First-principles data

Crystal	Case	Functional	Remark	Result
thermal ALD of Rh on Rh(111) from RhH(PF3)4, then HI, then H2	doses: 10 Pa for 2 s then 100 Pa for 10 s then 100 Pa for 10 s, with 5 s purges	a mean-field microkinetic model on optB88-vdW//rev-vdW-DF2 (worse than guessing on published processes)	this model missed its lab check; unlimited, CVD-like growth from an endless supply of gas, with solid Rh2P favoured; the precursor alone deposits more if its residues can form a compound; may be a numerical spike	net growth per cycle (GPC) of Rh at 300 °C 0.33 atoms/nm²
thermal ALD of RhSi on Si-terminated MnP-type RhSi(011) (axes b < a < c) from RhF6, then Si2H6	doses: 10 Pa for 2 s then 100 Pa for 10 s, with 5 s purges	a mean-field microkinetic model on RPBE//rev-vdW-DF2 (worse than guessing on published processes)	this model missed its lab check; some by-products' volatility is assumed; saturation is unsure, as dense layers rebuild the surface; self-limited growth, off the film's composition	net growth per cycle (GPC) of Rh at 100 °C 2.3 atoms/nm²; net growth per cycle (GPC) of Si at 100 °C 0.52 atoms/nm²